Q: What does r²SCAN give for one additional N atom incorporated in an amorphous Ta₅₀N₃₂O₁₈ matrix (average over structural realizations) (remark: not checked against measurements; a site's energy may be too low, if the glass itself settled; a most stable site has a host atom moved to another place, and a lower one may have been missed; a cell of the glass isn't fully settled; a learned potential made the glass)?
A: The ZPE correction to E_s at the most stable site from N₂ gas is 0.02 eV.

Task: estimate the RPBE//rev-vdW-DF2 result for the reaction SiCl4* → SiCl3* + Cl* on Ru/Si-terminated CsCl-type RuSi(110) precovered with 6.2 CO per nm² (0.97 nm² cell) (remark: DFT didn't follow the whole path).
Answer: transition-state energy referenced to the vapor-phase reactant 2.54 eV

Task: estimate the rev-vdW-DF2 result for the band of the O-H stretch of OH bonded to Hf (the 2nd highest in wavenumber of 3 such; one mode per cell) at the reacting site before the step Hf-O-H* + ZnEt2 → Hf-O-ZnEt* + C2H6 (earlier: HfCl4 binds at O-H and loses Cl as HCl, then H2O replaces the grafted group's Cl with OH, releasing HCl (three times)) on hydroxylated α-cristobalite SiO₂(101) (single silanols, 4.9 OH/nm²) (A_cell = 1.6 nm²) (remark: such values missed their lab check in r2SCAN+rVV10).
Answer: harm. freq. 3728 1/cm

Task: estimate the TASK on r²SCAN+rVV10 geometries result for a zero-bias MIM junction of FE Hf₀.₅Zr₀.₅O₂(001) (Pca2_1) with Rh(111) on both sides (ferroelectric: ordered alloy, 8 cation layers, single domain, electrodes: FCC Rh strained to the ferroelectric, interfaces: abrupt, polarization reference: cubic fluorite) (remark: the same calculation in r2SCAN+rVV10 missed its lab check; the electrode is strained by up to 5.4%; includes any change in the interface's bonding).
Answer: ΔΦ_B for electrons (P away from electrode − P toward electrode) -0.62 eV

Task: estimate the harmonic transition-state theory on r²SCAN+rVV10//rev-vdW-DF2 result for surface dissociation of HI* to H* + I* on Mo(321) precovered by iodine (6.3 atoms nm⁻²) (lateral cell area: 1.11 nm²) (remark: the same calculation in rev-vdW-DF2 missed its lab check on clean surfaces' barriers).
Answer: log10 of the backward rate constant in site⁻¹ s⁻¹ at 300 °C and unit coverages -4.5

Task: estimate the r²SCAN with HSE06 band edges result for a Si atom occupying a Pb lattice site (Si_Pb) in ZrPbO₃ (space group Pbam) (Wyckoff site 4g, coordinated by 4 O atoms, average bond length 2.50 Å, chemical potentials set to those of the pure elements) (remark: a lower state may be missing; not checked against measurements).
Answer: defect formation enthalpy with the Fermi energy at midgap -2.16 eV and most stable charge state with the Fermi level at midgap 2 e

Task: estimate the HSE06 on r²SCAN+rVV10 geometries result for sphalerite-type Zn₀.₆₇Mg₀.₃₃O with Be occupying 4.17% of the cation sublattice (σ = 0, single SQS configuration, Zn₃₀Mg₁₆Be₂O₄₈) (remark: this method missed its lab check).
Answer: theoretical electronic band gap (counting any defect levels) 3.33 eV

Q: What does HSE give for the Cl-P pair (Cl_C–P_Si) in 4H-SiC (space group P6₃mc) (4H polytype, charge +1, spin 1/2, on the hexagonal site of C and the hexagonal site of Si, about Cs symmetry, nucleus: Cl with 3 Si at 2.20 to 2.46 Å, part of the defect, 2.46 Å from the atom with the most spin) (remark: the isotropic part lacks core polarization; in a test radical the isotropic part was over 25% off the all-electron value)?
A: The ³⁵Cl isotropic HFCC is 68.8 MHz and the axial part b of the chlorine-35 hyperfine interaction (where A∥ = a + 2b) is 2.21 MHz.

Q: What does RPBE on r²SCAN geometries give for an Ge atom dissolved interstitially in amorphous Ti₃₈B₂₅N₃₇ (relaxed from the largest voids, site-averaged) (remark: not checked against measurements; a learned potential made the glass)?
A: The dissolution energy relative to bulk Ge is 1.89 eV.

Q: What does rev-vdW-DF2 give for subsurface interstitial F under the Al/Rh-terminated RhAl(110) surface (the most weakly bound atom of an adsorbed layer of 10.6 F atoms/nm² (8 per cell), with the others left on the surface, most stable site 2.15 to 4.3 Å deep) (remark: the layer reconstructs the surface, and other reconstructions may be lower; metastable, as a structure with a displaced host atom lies over 1 eV lower)?
A: The lowest of three vibrational eigenfrequencies with only the F atom free to move is 220 1/cm, the frequency ν of the second stiffest of the three localized F modes with the host held fixed is 246 1/cm and the largest of the three fluorine vibration frequencies in the rigid-lattice approximation is 473 1/cm.

Task: estimate the GGA-PBEsol result for a single Mn adatom at an A step (with a square microfacet) of Re(0001) (remark: functionals disagree on its spin).
Answer: step-foot site energy referenced to the terrace -1.076 eV

Q: What does LAK on r²SCAN geometries give for an In atom (bonded to 6 O; 3.66 Å from the defect) at interstitial H (charge -1; as H on metal; nearest metals In at 1.8 Å, In at 2.0 Å, Ga at 2.9 Å, In at 3.1 Å and In at 3.3 Å) in amorphous oxide of In and Ga in the atomic ratio 3:1 (remark: such values missed their lab check, which had only other elements; a learned potential made the glass; usually not the lowest form at this charge)?
A: The ¹¹⁵In quadrupolar coupling constant C_Q is 237 MHz.